Calculated properties

O vacancy holding one H in amorphous In-Ge oxide (In:Ge = 5:1), charge -1, with H bonded to In at 1.83 Å, In at 2.06 Å, and 2.54 Å from the nearest O / DFT (r2SCAN) (remark: a learned potential made the glass; this method's wavenumbers just missed their lab check) / highest harmonic wavenumber of H: 1529 cm^-1 / Bader charge on H: -0.45 e